DFT results

An O atom (bonded to 2 In and 1 Ga; 2.60 Å from the defect) at an O vacancy holding one H (charge +1; as H on metal; the missing O was bonded to 2 Ga and 1 Zn; nearest metals Ga at 1.8 Å, Zn at 2.0 Å, Ga at 2.8 Å, Zn at 3.2 Å and In at 3.3 Å) in amorphous InGaZnO₄ was studied in LAK on r2SCAN geometries (remark: such values missed their lab check; a learned potential made the glass), where its quadrupole coupling C_Q of ¹⁷O equals 4.98 MHz.